Calculated properties

HSE06 + Boltzmann transport with a constant mean free path predicts that Zr2Au in I4/mmm (r2SCAN structure) (remark: the same calculation in r2SCAN missed its lab check; the lattice has imaginary phonons at 295 K in one or more functionals) has a normal Hall coefficient at 295 K (low field along a, negative for n-type conduction) of 7.41 ×10⁻¹⁰ m³/C, an ordinary weak-field Hall coefficient at 295 K with the field along the c axis (negative for electron-like carriers) of 1.61 ×10⁻¹⁰ m³/C and an ordinary Hall effect (OHE) coefficient averaged over orientations at 295 K (weak field, negative for electrons) of 5.48 ×10⁻¹⁰ m³/C.

r²SCAN+SOC + Boltzmann transport with a constant mean free path predicts that L12 Al3Zr in Pm-3m (r2SCAN structure) (remark: the same calculation in r2SCAN missed its lab check) has a low-field ordinary Hall constant at 295 K (positive if hole-like) of -2.43 ×10⁻¹⁰ m³/C.

LAK + Boltzmann transport with a constant relaxation time gives NbIr in #51 (r²SCAN geometry, b < c < a setting) (remark: the same calculation in r2SCAN missed its lab check on Hall coefficients for a constant mean free path) a normal Hall coefficient at 295 K (low field along a, negative for n-type conduction) of 1.28 ×10⁻¹⁰ m³/C, a normal Hall coefficient at 295 K (low field along b, negative for n-type conduction) of 1.51 ×10⁻¹⁰ m³/C, an ordinary weak-field Hall coefficient at 295 K with the field along the c axis (negative for electron-like carriers) of 0.757 ×10⁻¹⁰ m³/C and an ordinary Hall effect (OHE) coefficient averaged over orientations at 295 K (weak field, negative for electrons) of 1.18 ×10⁻¹⁰ m³/C.

LAK + Boltzmann transport with a constant mean free path gives YPdZn in #189 (r2SCAN lattice parameters and atomic positions) (remark: the same calculation in r2SCAN missed its lab check; a component's sign depends on the scattering that is assumed; so anisotropic that a polycrystal's value can lie far from the mean) a normal Hall coefficient at 295 K (low field along a, negative for n-type conduction) of -2.02 ×10⁻¹⁰ m³/C, an ordinary weak-field Hall coefficient at 295 K with the field along the c axis (negative for electron-like carriers) of -0.128 ×10⁻¹⁰ m³/C and an ordinary Hall effect (OHE) coefficient averaged over orientations at 295 K (weak field, negative for electrons) of -1.39 ×10⁻¹⁰ m³/C.

LAK + Boltzmann transport with a constant relaxation time gives L21 Rh₂CuSn (r2SCAN lattice parameters and atomic positions) (remark: the same calculation in r2SCAN missed its lab check on Hall coefficients for a constant mean free path) a low-field ordinary Hall constant at 295 K (positive if hole-like) of 3.21 ×10⁻¹⁰ m³/C.

LAK + Boltzmann transport with a constant mean free path gives Y₅Si₃H in #193 (r2SCAN lattice parameters and atomic positions) (remark: the same calculation in r2SCAN missed its lab check; a lower, magnetic state may exist; the mean Hall coefficient's sign depends on the scattering that is assumed; so anisotropic that a polycrystal's value can lie far from the mean) a normal Hall coefficient at 295 K (low field along a, negative for n-type conduction) of -9.23 ×10⁻¹⁰ m³/C, an ordinary weak-field Hall coefficient at 295 K with the field along the c axis (negative for electron-like carriers) of 28.0 ×10⁻¹⁰ m³/C and an ordinary Hall effect (OHE) coefficient averaged over orientations at 295 K (weak field, negative for electrons) of 3.17 ×10⁻¹⁰ m³/C.

LAK + Boltzmann transport with a constant mean free path predicts that CrB-type nickel monoboride (after r2SCAN structural relaxation, unit cell with a < c < b) (remark: the same calculation in r2SCAN missed its lab check) has a normal Hall coefficient at 295 K (low field along a, negative for n-type conduction) of 0.807 ×10⁻¹⁰ m³/C, a normal Hall coefficient at 295 K (low field along b, negative for n-type conduction) of 3.05 ×10⁻¹⁰ m³/C, an ordinary weak-field Hall coefficient at 295 K with the field along the c axis (negative for electron-like carriers) of 0.639 ×10⁻¹⁰ m³/C and an ordinary Hall effect (OHE) coefficient averaged over orientations at 295 K (weak field, negative for electrons) of 1.50 ×10⁻¹⁰ m³/C.

LAK + Boltzmann transport with a constant relaxation time gives RbC8 in Fddd (r2SCAN structure, axes a < b < c) (remark: the same calculation in r2SCAN missed its lab check on Hall coefficients for a constant mean free path; so anisotropic that a polycrystal's value can lie far from the mean) a normal Hall coefficient at 295 K (low field along a, negative for n-type conduction) of -6.69 ×10⁻¹⁰ m³/C, a normal Hall coefficient at 295 K (low field along b, negative for n-type conduction) of 3.85 ×10⁻¹⁰ m³/C, an ordinary weak-field Hall coefficient at 295 K with the field along the c axis (negative for electron-like carriers) of 2.75 ×10⁻¹⁰ m³/C and an ordinary Hall effect (OHE) coefficient averaged over orientations at 295 K (weak field, negative for electrons) of -0.030 ×10⁻¹⁰ m³/C.

LAK + Boltzmann transport with a constant relaxation time gives Mg2Ir5BeB2 in P4/mbm (r2SCAN structure) (remark: the same calculation in r2SCAN missed its lab check on Hall coefficients for a constant mean free path; may not be converged; so anisotropic that a polycrystal's value can lie far from the mean) a normal Hall coefficient at 295 K (low field along a, negative for n-type conduction) of 1.04 ×10⁻¹⁰ m³/C, an ordinary weak-field Hall coefficient at 295 K with the field along the c axis (negative for electron-like carriers) of 0.022 ×10⁻¹⁰ m³/C and an ordinary Hall effect (OHE) coefficient averaged over orientations at 295 K (weak field, negative for electrons) of 0.702 ×10⁻¹⁰ m³/C.

PBEsol + Boltzmann transport with a constant relaxation time gives inverse perovskite Sc₃InN (r2SCAN lattice parameters and atomic positions) (remark: the same calculation in r2SCAN missed its lab check on Hall coefficients for a constant mean free path) a low-field ordinary Hall constant at 295 K (positive if hole-like) of -4.11 ×10⁻¹⁰ m³/C.

PBEsol + Boltzmann transport with a constant mean free path predicts that CaPtAl in #62 (r²SCAN geometry, b < a < c setting) (remark: the same calculation in r2SCAN missed its lab check; the mean Hall coefficient's sign depends on the scattering that is assumed; so anisotropic that a polycrystal's value can lie far from the mean) has a normal Hall coefficient at 295 K (low field along a, negative for n-type conduction) of 0.624 ×10⁻¹⁰ m³/C, a normal Hall coefficient at 295 K (low field along b, negative for n-type conduction) of -3.55 ×10⁻¹⁰ m³/C, an ordinary weak-field Hall coefficient at 295 K with the field along the c axis (negative for electron-like carriers) of 1.79 ×10⁻¹⁰ m³/C and an ordinary Hall effect (OHE) coefficient averaged over orientations at 295 K (weak field, negative for electrons) of -0.379 ×10⁻¹⁰ m³/C.

RPBE + Boltzmann transport with electron-phonon scattering gives AlB2-type BaGa₂ (remark: the same calculation in r2SCAN missed its lab check on Hall coefficients for a constant mean free path; so anisotropic that a polycrystal's value can lie far from the mean; the functionals disagree on the Hall coefficient's sign) a normal Hall coefficient at 295 K (low field along a, negative for n-type conduction) of -18.3 ×10⁻¹⁰ m³/C, an ordinary weak-field Hall coefficient at 295 K with the field along the c axis (negative for electron-like carriers) of 24.8 ×10⁻¹⁰ m³/C, an ordinary Hall effect (OHE) coefficient averaged over orientations at 295 K (weak field, negative for electrons) of -3.94 ×10⁻¹⁰ m³/C and a μ_Hall (295 K, e-ph scattering only, from direction-averaged quantities) of 4.0 cm2/V·s.